Calculated properties

Compound; Symmetry; Case; Theory; Remark; Result; observed
W2SSe3; -; sheet, uniaxial strain ε_yy = +1.6%, y in-plane and ⊥ shortest lattice vector; TPSS; doubtful; CBM depth below vacuum 3.85 eV; -
BiZnHgI; P3m1; -; DFT (PBE); -; volume 37.6 A^3/atom; -
antifluorite Mg2Ge; Fm-3m; -; GW (G0W0@PBE); -; computed lowest direct bandgap 1.578 eV; smallest direct gap 1.64 eV (antifluorite, E0 transition at k = 0, tentative assignment, electroreflectance)
Sn3Te2; P2_1/m; -; DFT (PBE); -; "unit-cell parameter a 8.758 angstrom; unit-cell edge length b 4.025 angstrom; unit cell dimension c 9.685 angstrom; D_calc 6.109 g/cc; mean nearest-neighbour distance 3.091 angstrom; cell angle beta (conventional cell) 103.2 degrees"; -